First-principles data

Crystal  Space group  Theory  Remark  Formation energy [eV/atom]
WMoSe4  Pmma  r2SCAN  doubtful: it includes the strain energy of another functional's geometry  -0.7